Calculated properties

Formula & Symmetry & System & Theory & log10 valence-band hole density (cm⁻³, T = 300 K) & E$_F$ − E$_{VBM}$ (T = 300 K) [eV] \\
\hline
BeZnSn$_2$As$_4$ & I$\bar{4}$ & put: acceptor, on: cation, density: saturated, kelvin: 300, level: hse06-edges & py-sc-fermi, on r2SCAN's energies with HSE06's band edges & 19.0 & 0.01 \\
BeZnGe$_2$As$_4$ & I$\bar{4}$ & put: acceptor, on: cation, density: saturated, kelvin: 300, level: hse06-edges & py-sc-fermi, on r2SCAN's energies with HSE06's band edges & 19.3 & 0.00 \\